Simulation summary

- bare W(110), reaction Mo(NMe2)4 → C8H23MoN4* + H* (by C-H scission; Mo(NMe2)4 = tetrakis(dimethylamido)molybdenum) at a full inhibitor layer of acetic acid (bound by AcOH → C2H3O2* + ½ H2; 7.4 per nm²), less one molecule per cell,, 1.48 nm² cell, gas at 10 Pa: transition-state theory on r2SCAN+rVV10 (remark: not checked against measurements; a product has no bond to the surface, and might desorb; an unconfirmed saddle; the inhibitors move aside, over an unknown barrier; with estimated vibrations) decadic logarithm of the reverse reaction rate constant, k in s⁻¹, at 250 °C -2.0